We ran PBE on NiPtCo2 (#47) and found that its formation enthalpy is -0.04 eV/atom. When V2S5 (#139) is calculated with LDA (remark: doubtful: it includes the strain energy of another functional's geometry), the formation enthalpy is -0.42 eV/atom.